* amorphous organosilicate dielectric (SiCOH) averaging 0.33 methyl groups per silicon atom (simulated as Si30C10O55H30), reaction Si-O + HBr → Si-Br + H-O of one molecule with one Si-O bond, at one 1.62 Å bond picked as typical, with the attacked Si bonded to 4 O, and the leaving O to 2 Si at an angle of 137° to the bond: transition-state theory on r²SCAN+rVV10 (remark: not checked against measurements; the glass is a bond-switching model; may be several orders of magnitude too high; rough, as the saddle's unstable mode wasn't resolved; the attacked bond doesn't fully break; no tunnelling or back reaction) log10 of the rate constant in s⁻¹ (once the molecule is beside the bond, 25 °C) -12.9, log10 of the rate per bond in s⁻¹ (in equilibrium with the gas at 1 bar, 25 °C) -20.9
* C diffusion toward the bulk at the (0001) face of Co in its ferromagnetic state, 2.1 C atoms/nm², from its most stable site on the surface to that up to 2.15 Å deep: RPBE + harmonic transition-state theory on rescaled rev-vdW-DF2 geometries and vibrations (remark: the same calculation in rev-vdW-DF2 missed its lab check) log10 of the rate constant in s⁻¹ (200 °C) 1.5, log10 of the rate constant in s⁻¹ (300 °C) 3.5, log10 of the rate constant in s⁻¹ (400 °C) 4.9
* amorphous SiCN:H with a hydrogen content of 21 at.% (simulation cell Si46N32C26H28), reaction Si-N + H2 → Si-H + H-N of one molecule with one Si-N bond, at one 1.81 Å bond picked as typical, with the attacked Si bonded to 3 N and 1 C, and the leaving N to 3 Si at angles of 113° and 121° to the bond: transition-state theory on r²SCAN+rVV10 (remark: not checked against measurements; the glass is a bond-switching model; other bonds change too; this glass's gap and easiest reactions may be those of defects; may be several orders of magnitude too high; no tunnelling or back reaction) log10 of the rate constant in s⁻¹ (once the molecule is beside the bond, 25 °C) -19.4, log10 of the rate per bond in s⁻¹ (in equilibrium with the gas at 1 bar, 25 °C) -36.1
* outward N migration at ferromagnetic Ni(111), 2.1 N atoms/nm², from its most stable site up to 2.15 Å deep to that on the surface: rev-vdW-DF2 + harmonic transition-state theory (remark: this method missed its lab check) log10 of the rate constant in s⁻¹ (200 °C) 7.4, log10 of the rate constant in s⁻¹ (300 °C) 8.4, log10 of the rate constant in s⁻¹ (400 °C) 9.1
* As2Se3 in the amorphous state, reaction As-As + HCl → As-Cl + H-As of one molecule with one As-As bond, at one 2.53 Å bond picked for a low product, with the attacked As bonded to 2 Se and 1 As, and the leaving As to 1 Se and 2 As at angles of 85° and 95° to the bond: transition-state theory on r²SCAN+rVV10 (remark: not checked against measurements; a learned potential made the glass; may be several orders of magnitude too high; no tunnelling or back reaction) log10 of the rate constant in s⁻¹ (once the molecule is beside the bond, 25 °C) -8.9, log10 of the rate per bond in s⁻¹ (in equilibrium with the gas at 1 bar, 25 °C) -16.9
* inward diffusion of O at the Ru(10-11) surface, the most weakly bound atom of an adsorbed layer of 10.6 O atoms/nm² (7 per cell), with the others left on the surface, from its most stable site up to 2.15 Å deep to that 2.15 to 4.3 Å deep: RPBE + harmonic transition-state theory on rescaled rev-vdW-DF2 geometries and vibrations (remark: not checked against measurements; a host atom moved far off its site) log10 of the rate constant in s⁻¹ (200 °C) -8.1, log10 of the rate constant in s⁻¹ (300 °C) -4.4, log10 of the rate constant in s⁻¹ (400 °C) -1.9
* TiSi2O6 in the amorphous state, reaction Si-O + NH3 → Si-NH2 + H-O of one molecule with one Si-O bond, at one 1.64 Å bond picked for a low transition state, with the attacked Si bonded to 4 O, and the leaving O to 1 Si and 1 Ti at an angle of 140° to the bond: transition-state theory on r²SCAN+rVV10 (remark: not checked against measurements; a learned potential made the glass; other bonds change too; the search is unsure in glasses with a metal; includes the molecule's move from another atom, where it may react more easily; rough, as the saddle's unstable mode wasn't resolved; no tunnelling or back reaction) log10 of the rate constant in s⁻¹ (once the molecule is beside the bond, 400 °C) 4.3, log10 of the rate constant in s⁻¹ (once the molecule is beside the bond, 900 °C) 7.6
* Hf2Si2O5N2 in the amorphous state, reaction Hf-N + H2 → Hf-H + H-N of one molecule with one Hf-N bond, at one 2.05 Å bond picked for a low product, with the attacked Hf bonded to 3 N and 3 O, and the leaving N to 1 Si and 2 Hf at angles of 116° and 130° to the bond: transition-state theory on r²SCAN+rVV10 (remark: not checked against measurements; a learned potential made the glass; the search is unsure in glasses with a metal; the attacked bond doesn't fully break; no tunnelling or back reaction) log10 of the rate constant in s⁻¹ (once the molecule is beside the bond, 400 °C) 9.6, log10 of the rate per bond in s⁻¹ (in equilibrium with the gas at 1 bar, 400 °C) -0.2, log10 of the rate constant in s⁻¹ (once the molecule is beside the bond, 900 °C) 10.8, log10 of the rate per bond in s⁻¹ (in equilibrium with the gas at 1 bar, 900 °C) 2.6
* upward diffusion of subsurface hydrogen at the Si/Ti-terminated (210) facet of TiSi, axes b < c < a, 1.0 H atoms/nm², from its most stable site up to 2.15 Å deep to that on the surface, no tunneling: rev-vdW-DF2 + harmonic transition-state theory (remark: not checked against measurements) log10 of the rate constant in s⁻¹ (200 °C) 8.7, log10 of the rate constant in s⁻¹ (300 °C) 9.5, log10 of the rate constant in s⁻¹ (400 °C) 10.0
* near-surface diffusion of Cl deeper into Al/Sc-terminated Al3Sc(111), 1.1 Cl atoms/nm², from its most stable site on the surface to that 2.15 to 4.3 Å deep: r²SCAN+rVV10 + harmonic transition-state theory on rescaled rev-vdW-DF2 geometries and vibrations (remark: not checked against measurements; the saddle leads to a state with a displaced host atom) log10 of the rate constant in s⁻¹ (200 °C) -48.0, log10 of the rate constant in s⁻¹ (300 °C) -37.6, log10 of the rate constant in s⁻¹ (400 °C) -30.3
* outward diffusion of N at the Co/Si-terminated CoSi(100) surface, 1.3 N atoms/nm², from its most stable site up to 2.15 Å deep to that on the surface: RPBE + harmonic transition-state theory on rescaled rev-vdW-DF2 geometries and vibrations (remark: not checked against measurements) log10 of the rate constant in s⁻¹ (200 °C) 7.8, log10 of the rate constant in s⁻¹ (300 °C) 8.7, log10 of the rate constant in s⁻¹ (400 °C) 9.4
* non-crystalline SiOₓ of composition x = 1.75 (Si40O70 cell), reaction Si-O + HCl → Si-Cl + H-O of one molecule with one Si-O bond, at one 1.62 Å bond picked as typical, with the attacked Si bonded to 3 O and 1 Si, and the leaving O to 2 Si at an angle of 156° to the bond: transition-state theory on r²SCAN+rVV10 (remark: not checked against measurements; the glass is a bond-switching model; may be several orders of magnitude too high; rough, as the saddle's unstable mode wasn't resolved; no tunnelling or back reaction) log10 of the rate constant in s⁻¹ (once the molecule is beside the bond, 25 °C) -8.1, log10 of the rate per bond in s⁻¹ (in equilibrium with the gas at 1 bar, 25 °C) -31.5
* near-surface diffusion of N deeper into Ni/Si-terminated NiSi(010), axes b < a < c, 1.7 N atoms/nm², from its most stable site on the surface to that up to 2.15 Å deep: BEEF-vdW + harmonic transition-state theory on rescaled rev-vdW-DF2 geometries and vibrations (remark: not checked against measurements; a whole plane shifted sideways, so it may depend on the slab's size) log10 of the rate constant in s⁻¹ (200 °C) -9.5, log10 of the rate constant in s⁻¹ (300 °C) -5.6, log10 of the rate constant in s⁻¹ (400 °C) -2.8
* inward hopping of H at the Pd (111) facet, the most weakly bound atom of an adsorbed layer of 15.1 H atoms/nm² (9 per cell), with the others left on the surface, from its most stable site up to 2.15 Å deep to that 2.15 to 4.3 Å deep, no tunneling: r²SCAN+rVV10 + harmonic transition-state theory on rescaled rev-vdW-DF2 geometries and vibrations (remark: not checked against measurements) log10 of the rate constant in s⁻¹ (200 °C) 10.0, log10 of the rate constant in s⁻¹ (300 °C) 10.4, log10 of the rate constant in s⁻¹ (400 °C) 10.7
* outward N diffusion at RuAl(100) (Al-terminated), the most weakly bound atom of an adsorbed layer of 5.6 N atoms/nm² (4 per cell), with the others left on the surface, from its most stable site 2.15 to 4.3 Å deep to that up to 2.15 Å deep: r²SCAN+rVV10 + harmonic transition-state theory on rescaled rev-vdW-DF2 geometries and vibrations (remark: not checked against measurements) log10 of the rate constant in s⁻¹ (200 °C) -8.3, log10 of the rate constant in s⁻¹ (300 °C) -4.6, log10 of the rate constant in s⁻¹ (400 °C) -1.9
* outward diffusion of S at the Nb(110) surface, 1.6 S atoms/nm², from its most stable site 2.15 to 4.3 Å deep to that up to 2.15 Å deep: rev-vdW-DF2 + harmonic transition-state theory (remark: not checked against measurements) log10 of the rate constant in s⁻¹ (200 °C) -4.6, log10 of the rate constant in s⁻¹ (300 °C) -1.5, log10 of the rate constant in s⁻¹ (400 °C) 0.7
* B diffusing outward at the W(100) surface, 1.2 B atoms/nm², from its most stable site up to 2.15 Å deep to that on the surface: BEEF-vdW + harmonic transition-state theory on rescaled rev-vdW-DF2 geometries and vibrations (remark: not checked against measurements; a host atom moved far off its site; the saddle leads to a state with a displaced host atom) log10 of the rate constant in s⁻¹ (200 °C) 5.1, log10 of the rate constant in s⁻¹ (300 °C) 6.5, log10 of the rate constant in s⁻¹ (400 °C) 7.5
* amorphous Zr2Al2O7, reaction Zr-O + NH3 → Zr-NH2 + H-O of one molecule with one Zr-O bond, at one 2.17 Å bond picked as typical, with the attacked Zr bonded to 7 O, and the leaving O to 1 Al and 2 Zr at angles of 97° and 107° to the bond: transition-state theory on r²SCAN+rVV10 (remark: not checked against measurements; a learned potential made the glass; other bonds change too; the search is unsure in glasses with a metal; includes the molecule's move from another atom, where it may react more easily; rough, as the saddle's unstable mode wasn't resolved; the attacked bond doesn't fully break; no tunnelling or back reaction) log10 of the rate constant in s⁻¹ (once the molecule is beside the bond, 400 °C) -2.4, log10 of the rate constant in s⁻¹ (once the molecule is beside the bond, 900 °C) 4.1
* inward hopping of B at the Rh (100) facet, 1.7 B atoms/nm², from its most stable site on the surface to that up to 2.15 Å deep: RPBE + harmonic transition-state theory on rescaled rev-vdW-DF2 geometries and vibrations (remark: not checked against measurements) log10 of the rate constant in s⁻¹ (200 °C) 0.3, log10 of the rate constant in s⁻¹ (300 °C) 2.6, log10 of the rate constant in s⁻¹ (400 °C) 4.2
* outward diffusion of N at the Al-terminated γ-TiAl(110) surface, indices of the four-atom cell, 1.5 N atoms/nm², from its most stable site 2.15 to 5 Å deep to that up to 2.15 Å deep: rev-vdW-DF2 + harmonic transition-state theory (remark: not checked against measurements) log10 of the rate constant in s⁻¹ (200 °C) -10.8, log10 of the rate constant in s⁻¹ (300 °C) -6.6, log10 of the rate constant in s⁻¹ (400 °C) -3.7
* outward diffusion of O at the Mo/Si-terminated tetragonal MoSi2(110) surface, the most weakly bound atom of an adsorbed layer of 5.6 O atoms/nm² (3 per cell), with the others left on the surface, from its most stable site 2.15 to 4.3 Å deep to that up to 2.15 Å deep: r²SCAN+rVV10 + harmonic transition-state theory on rescaled rev-vdW-DF2 geometries and vibrations (remark: not checked against measurements) log10 of the rate constant in s⁻¹ (200 °C) 4.6, log10 of the rate constant in s⁻¹ (300 °C) 6.1, log10 of the rate constant in s⁻¹ (400 °C) 7.2
* amorphous LaAlO3, reaction Al-O + H2O → Al-OH + H-O of one molecule with one Al-O bond, at one 1.78 Å bond picked as typical, with the attacked Al bonded to 4 O, and the leaving O to 2 Al and 1 La at angles of 114° and 122° to the bond: transition-state theory on r²SCAN+rVV10 (remark: not checked against measurements; a learned potential made the glass; other bonds change too; the search is unsure in glasses with a metal; includes the molecule's move from another atom, where it may react more easily; no tunnelling or back reaction) log10 of the rate constant in s⁻¹ (once the molecule is beside the bond, 400 °C) 1.9, log10 of the rate constant in s⁻¹ (once the molecule is beside the bond, 900 °C) 6.6
* fluorosilicate glass (SiOF) with 7% F (modelled as Si36F8O68), reaction Si-O + HBr → Si-Br + H-O of one molecule with one Si-O bond, at one 1.62 Å bond picked for a low transition state, with the attacked Si bonded to 1 F and 3 O, and the leaving O to 2 Si at an angle of 122° to the bond: transition-state theory on r²SCAN+rVV10 (remark: not checked against measurements; the glass is a bond-switching model; may be several orders of magnitude too high; rough, as the saddle's unstable mode wasn't resolved; the attacked bond doesn't fully break; no tunnelling or back reaction) log10 of the rate constant in s⁻¹ (once the molecule is beside the bond, 25 °C) -3.9, log10 of the rate per bond in s⁻¹ (in equilibrium with the gas at 1 bar, 25 °C) -12.2
* S diffusing outward at the Ti(0001) surface, 1.9 S atoms/nm², from its most stable site 2.15 to 4.3 Å deep to that up to 2.15 Å deep: rev-vdW-DF2 + harmonic transition-state theory (remark: not checked against measurements; magnetic, but relaxed without spin) log10 of the rate constant in s⁻¹ (200 °C) -3.4, log10 of the rate constant in s⁻¹ (300 °C) -0.6, log10 of the rate constant in s⁻¹ (400 °C) 1.4
* InGaZnO4 in the amorphous state, reaction In-O + H2S → In-SH + H-O of one molecule with one In-O bond, at one 2.19 Å bond picked as typical, with the attacked In bonded to 6 O, and the leaving O to 4 In at angles of 108°, 112° and 139° to the bond: transition-state theory on r²SCAN+rVV10 (remark: not checked against measurements; a learned potential made the glass; other bonds change too; the search is unsure in glasses with a metal; the attacked bond doesn't fully break; no tunnelling or back reaction) log10 of the rate constant in s⁻¹ (once the molecule is beside the bond, 400 °C) 10.9, log10 of the rate per bond in s⁻¹ (in equilibrium with the gas at 1 bar, 400 °C) -16.2, log10 of the rate constant in s⁻¹ (once the molecule is beside the bond, 900 °C) 11.9, log10 of the rate per bond in s⁻¹ (in equilibrium with the gas at 1 bar, 900 °C) -7.4
* inward diffusion of H at the Mo(111) surface, the most weakly bound atom of an adsorbed layer of 9.7 H atoms/nm² (5 per cell), with the others left on the surface, from its most stable site on the surface to that up to 2.15 Å deep, no tunneling: rev-vdW-DF2 + harmonic transition-state theory (remark: not checked against measurements) log10 of the rate constant in s⁻¹ (200 °C) -0.2, log10 of the rate constant in s⁻¹ (300 °C) 2.1, log10 of the rate constant in s⁻¹ (400 °C) 3.7
* amorphous Si2N2O, reaction Si-N + CH3OH → Si-OCH3 + H-N of one molecule with one Si-N bond, at one 1.72 Å bond picked for a low transition state, with the attacked Si bonded to 1 O and 3 N, and the leaving N to 3 Si at angles of 87° and 122° to the bond: transition-state theory on r²SCAN+rVV10 (remark: not checked against measurements; a learned potential made the glass; may be several orders of magnitude too high; the attacked bond doesn't fully break; no tunnelling or back reaction) log10 of the rate constant in s⁻¹ (once the molecule is beside the bond, 25 °C) -2.7, log10 of the rate per bond in s⁻¹ (in equilibrium with the gas at 1 bar, 25 °C) -12.1